DFT results

| crystal | space group | method | result |
|---|---|---|---|
| BeZnP4 | P21/c, monoclinic | HSE06 | calculated Eg (direct) 2.03 eV |
| aluminium selenate (Al2(SeO4)3) | P213, cubic | HSE06 | calculated Eg (direct) 5.46 eV |
| Ba2SrSc2WO9 | P-3m1, trigonal | HSE06 | calculated Eg (direct) 3.91 eV; mass density 6.31 g/cc; energy relative to competing phases 0 meV atom⁻¹ |
| CaBi2O6 | P321, trigonal | HSE06 | calculated Eg (direct) 1.99 eV |
| germanium ditelluride (GeTe2) | P21/c, monoclinic | r2SCAN+D4 | calculated Eg (direct) 0.78 eV |
| huttonite (thorium(IV) silicate) | - | HSE06 | calculated Eg (direct) 7.03 eV |
| Sr2TaN3 | C2/c, monoclinic | HSE06 | calculated Eg (direct) 3.56 eV; calculated band gap with SOC 3.51 eV |
| In6W4Se17 | P3, trigonal | HSE06 | calculated Eg (direct) 1.44 eV; calculated band gap with SOC 1.18 eV |